monoclinic KB₂PO₆ (space group Cc); DFT (r2SCAN); density: 2.93 g/cm³; cohesive energy: 5.85 eV/atom